Calculated properties

| Formula | Symmetry | System | Functional | Remark | Result |
|---|---|---|---|---|---|
| TiN | P-62m | - | MS0 | - | N(E) within ~0.4 eV of E$_{F}$ 0.632 states/eV per atom |
| Y$_{2}$RuNi$_{3}$Ga$_{4}$ | P-4m2 | - | DFT-PBEsol | - | N(E) within ~0.4 eV of E$_{F}$ 0.605 states/eV per atom |
| A15 V$_{3}$Ir | Pm-3n | arsenic atom occupying an iridium lattice site ($\mathrm{As_{Ir}}$), substituted fraction x = 1/8 | r2SCAN+SOC | - | N(E) within ~0.4 eV of E$_{F}$ 0.760 states/eV per atom |
| MgWRh$_{6}$ | P4/mmm | molybdenum atom occupying a tungsten lattice site ($\mathrm{Mo_{W}}$), substituted fraction x = 1/4 | DFT-PBEsol | - | N(E) within ~0.4 eV of E$_{F}$ 0.847 states/eV per atom |
| MnFe$_{3}$PdNi | Pm | gold atom occupying a palladium lattice site ($\mathrm{Au_{Pd}}$), substituted fraction x = 1/6 | DFT (LDA) | - | N(E) within ~0.4 eV of E$_{F}$ 1.198 states/eV per atom; spin polarisation near the Fermi level -33.23 % |
| TiMoSSe$_{3}$ | P-6m2 | antimony atom occupying a titanium lattice site ($\mathrm{Sb_{Ti}}$), substituted fraction x = 1/6 | r2SCAN+D3(BJ) | - | N(E) within ~0.4 eV of E$_{F}$ 0.268 states/eV per atom |
| AgCu$_{5}$ | Cmmm | palladium atom occupying a copper lattice site ($\mathrm{Pd_{Cu}}$) (site 2 of 3), substituted fraction x = 1/30 | DFT-r2SCAN | - | N(E) within ~0.4 eV of E$_{F}$ 0.281 states/eV per atom |
| MnAu$_{14}$Ge | Amm2 | neutral gold-site vacancy ($\mathrm{V_{Au}}$) (site 5 of 7), 32-atom host supercell | DFT-r2SCAN | - | N(E) within ~0.4 eV of E$_{F}$ 0.336 states/eV per atom; spin polarisation near the Fermi level -4.92 %; largest local spin magnetic moment μ$_{spin}$ 4.407 μB |
| CaNbGe | I4/mmm | - | DFT (LDA) | - | N(E) within ~0.4 eV of E$_{F}$ 0.623 states/eV per atom |
| Mg3Sc2Au2Zn | P-4m2 | Ga substituting for Zn, 1 in 4 | DFT-PBEsol | - | N(E) within ~0.4 eV of E$_{F}$ 0.468 states/eV per atom |
| pyrite iridium dioxide | - | fluorine atom occupying an oxygen lattice site ($\mathrm{F_{O}}$), doped with 12.5% fluorine | optB88-vdW | - | N(E) within ~0.4 eV of E$_{F}$ 0.578 states/eV per atom |
| Mg6ZnGa | I4/mmm | Tl substituting for Ga, 1 in 5 | r2SCAN-L | doubtful | N(E) within ~0.4 eV of E$_{F}$ 0.375 states/eV per atom |
| cubic perovskite BaNbO$_{3}$ | Pm-3m | - | vdW-DF-cx | doubtful | N(E) within ~0.4 eV of E$_{F}$ 0.291 states/eV per atom |
| La$_{2}$Cu$_{4}$AlSn$_{3}$ | P-4m2 | neutral aluminum-on-lanthanum antisite defect ($\mathrm{Al_{La}}$), 30-atom host supercell | mBEEF | - | N(E) within ~0.4 eV of E$_{F}$ 0.378 states/eV per atom |
| ZrCo$_{2}$BSi | I4mm | gallium atom occupying a boron lattice site ($\mathrm{Ga_{B}}$), substituted fraction x = 1/5 | AM05 | - | N(E) within ~0.4 eV of E$_{F}$ 0.587 states/eV per atom |
| Ir$_{3}$PtGe$_{4}$ | Pm | - | BEEF-vdW | - | N(E) within ~0.4 eV of E$_{F}$ 0.367 states/eV per atom |